DFT results

MgCuP [F-43m] | HSE06 | calculated direct gap Eg^dir: 1.78 eV
GdYO2H2 [R3m], temperature: 300 | Boltzmann equation in PET-OMat, on a structure that the potential relaxed and DFT didn't | MLIP-BTE fraction of phonon thermal conductivity arising from intermode tunneling at 300 K: 0.85 % | relative contribution of four-phonon processes to the scattering of heat-carrying modes at 300 K, from the Boltzmann transport equation with a machine-learned potential: 5.1 % | κ-weighted median phonon MFP (MLIP, BTE, 300 K): 87.7 nm | MLIP lattice thermal conductivity in the a direction at 300 K from the phonon BTE: 15.82 W/(m K) | lattice thermal conductivity along the b axis at 300 K from the Boltzmann transport equation with a machine-learning potential: 15.82 W/(m K) | κph ∥ c (300 K, BTE, ML potential): 13.82 W/(m K)
GaSeBr [Pnnm] | HSE06+D3 | net magnetization: 0.00 μ_B/atom
TiTaO4 (100) surface [Cmm2] | r2SCAN | surface energy per unit area: 1.00 J m⁻²
KNbSe2 (0001) surface [P63/mmc] | r2SCAN+rVV10 (remark: may be polar) | surface energy per unit area: 1.12 J m⁻²
Zr2SiN4 (210) surface [Fd-3m] | r2SCAN | surface energy per unit area: 1.21 J m⁻²
GaAlSb2 (112) surface [P-4m2] | r2SCAN | E_vac − E_VBM: 4.89 eV
Mg5ZnSb4 [Pm] | perturbation theory (r2SCAN) | high-frequency dielectric constant ε∞ used in the AMSET calculation: 13.1
Sr2HfNbO6 [C2/m] | r2SCAN | E_form: -3.33 eV per atom
PdAu3Be4 [R3] | isotropic Eliashberg theory in r2SCAN | isotropic Migdal–Eliashberg critical temperature: 3.1 K
TlAgHg2As2Se6 [I-42m] | r2SCAN+rVV10 | average volume per atom: 27.3 Å^3/atom
Ca4InO5 [I4/m] | r2SCAN | minimum ħω_p over polarizations: 0.62 eV | ωp,mid/ωp,max (principal values): 0.16 | flat-surface solar absorptance: 74 % | visible light transmission (VLT) at 10 nm film thickness: 97 % | LSPR quality factor −ε′/ε″ (λ = 633 nm): 0.00 | reflectance at 633 nm: 11 %